{"formula": "Fe2TiO5", "sg": "Cmc21", "xc": "Meep, on r²SCAN with the gap of HSE06", "photomask dense-line image contrast [%]": 99.9, "mask-induced best-focus difference between two pitches [nm]": 8.8}
{"formula": "PtAg7", "sg": "Fm-3m", "xc": "Meep, on r²SCAN", "photomask dense-line image contrast [%]": 96.0, "mask-induced best-focus difference between two pitches [nm]": 10.6}
{"formula": "tetragonal NdAgAs2", "sg": "P4/nmm", "xc": "Meep, on r²SCAN", "photomask dense-line image contrast [%]": 94.0, "mask-induced best-focus difference between two pitches [nm]": 8.6}
{"formula": "hexagonal HfMn2", "sg": "P6_3/mmc", "xc": "Meep, on r²SCAN", "photomask dense-line image contrast [%]": 93.8, "mask-induced best-focus difference between two pitches [nm]": 10.5}